Ge-I, P(Ge) defect, at the measured lattice, charge +1, atom: Ge with 1 P at 2.42 Å and 3 Ge at 2.46 to 2.47 Å, 2.4 Å from the defect
functional: DFT-r2SCAN
ground-state partial charge on germanium from Bader analysis: 0.16 e
Ge Bader charge variation ΔQ with respect to the perfect lattice: 0.16 e